| Crystal | Symmetry | Case | Theory | Remark | Result |
|---|---|---|---|---|---|
| intermetallic Ni5Al3 | #65 | Ni(Al) center, the 4j Al site, with the a axis shorter than b | LAK + defect scattering theory | not checked against measurements | Δρ_0,avg/c in the dilute limit 10.9 μΩ cm per at.% |
| I⁻ formation from gas-phase InI by electron attachment with loss of atomic In | - | - | PBE0-D3(BJ)//ωB97X-D3(BJ) | not checked against measurements | reaction threshold energy from thermochemistry at 0 K 0.27 eV |
| amorphous As2Se3 | - | reaction As-As + H2O → As-OH + H-As of one molecule with one As-As bond, at one 2.55 Å bond picked as typical, with the attacked As bonded to 2 Se and 1 As, and the leaving As to 2 Se and 1 As at angles of 101° and 103° to the bond, at the transition state | r2SCAN+rVV10 | a learned potential made the glass; the attacked bond doesn't fully break | Bader charge on the attacked As atom 0.76 e; Bader charge of the leaving arsenic 0.37 e; AIM charge on the oxygen atom from the reactant molecule -1.15 e; QTAIM charge of the transferred H atom 0.12 e |
| glassy Si3N4 | - | reaction Si-N + H2 → Si-H + H-N of one molecule with one Si-N bond, mean over 3 typical bonds | r2SCAN+rVV10 | this method missed its lab check on reaction energies; a learned potential made the glass; many such bonds gave no path; at some sites the attacked bond doesn't fully break | energy change on reaction, starting from the free gas and the gas-free glass (negative when favoured) 1.25 eV |
| rutile SnO2 | #136 | Va(O) center, charge +1, spin 1/2, about C2v symmetry, nucleus: Sn with 5 O at 1.98 to 2.04 Å, 3.98 Å from the atom with the most spin | PBEsol on HSE06 geometries | the isotropic part lacks core polarization | isotropic ¹¹⁹Sn hyperfine coupling constant A_iso -1085 MHz; axial hyperfine parameter b(¹¹⁹Sn) in A∥ = a + 2b -21.6 MHz |
| oxygen vacancy in amorphous Ga–Zn–O (Ga:Zn = 1:5) | - | 150-atom sample no. 4 | r2SCAN meta-GGA | a learned potential made the glass; not checked against measurements | E_m (long-range, from the deepest site), q = +2 1.31 eV |
| initially bare GaAs(110), after adsorbing 8.9 HF per nm² | - | removal of one surface atom as GaF3(g), 1.35 nm² cell | HSE06//r2SCAN+rVV10 | not checked against measurements; an upper bound | removal energy at the easiest site found, with any ligands taken from the surface 3.57 eV |
| amorphous SiO2 with 4.1 F per nm² | - | - | HSE06//r2SCAN+rVV10 | one small patch, and a learned potential made the glass; this level lies at the slab's back; the surface is metastable, as it has a lower form; a thin slab's edges, which may be those of its other face | valence band edge energy on the absolute vacuum scale -9.81 eV |
| a free-standing (001) film of 6 cation layers cut from tetragonal (P42/nmc) Hf0.5Zr0.5O2 | - | indexed on a 3.6 × 3.6 × 5.2 Å cell, Hf and Zr in alternate planes, with 2 HCl taken up on each face per 26 Å² cell | r2SCAN on r2SCAN+rVV10 geometries | not checked against measurements | surface energy γ (mean of both faces, relative to the crystal and free HCl at 0 K) -0.2 J/m^2; relative energy ΔE taking the bulk m-phase (P21/c) and isolated HCl at 0 K as zero 72.7 meV per cation; energy of the parent bulk crystal relative to the bulk monoclinic (P21/c) phase 113.7 meV per cation; E_ads per HCl on the clean slab (negative if exothermic) -1.264 eV |
| Pca2_1 ZrO2:(Y,Ga) with 3.12% Y and 3.12% Ga on the cation sublattice and 1.56% charge-compensating V_O on the O sublattice | - | stress-free, one quasi-random Zr30YGaO63 cell | DFT-LDA | not checked against measurements | B_H 221 GPa; isotropic aggregate shear modulus, (G_V + G_R)/2 96 GPa |
| hydroxylated α-Al2O3(0001), with 15.3 bridging OH per nm² | - | ordered monolayer of the silanetriol C18H40O3Si (O-H* + R-Si(OH)3 → O-Si(OH)2R* + H2O, R = octadecyl), 3.41 molecules per nm², 2 per cell | r2SCAN+rVV10 on rev-vdW-DF2 geometries | this kind of calculation missed its lab check; such changes were mostly too negative; the silanes aren't cross-linked | coating-induced work function change Δφ from the vacuum level shift under flat-band conditions 1.05 eV |
| bare W(110) surface | - | reaction ZrCp(NMe2)3 → C11H22N3Zr* + H* (by C-H scission; ZrCp(NMe2)3 = (cyclopentadienyl)tris(dimethylamido)zirconium) at a full inhibitor layer of aniline (bound by aniline → C6H6N* + ½ H2; 2.0 per nm²), less one molecule per cell,, 1.48 nm² cell, gas at 10 Pa | transition-state theory on r2SCAN+rVV10 | not checked against measurements; assumes that the H is carried off; with estimated vibrations | log10(r_net / s⁻¹) per site at 150 °C, competing reactions neglected 4.2; log10(r_net / s⁻¹) per site at 250 °C, competing reactions neglected 4.1; log10(r_net / s⁻¹) per site at 350 °C, competing reactions neglected 4.1 |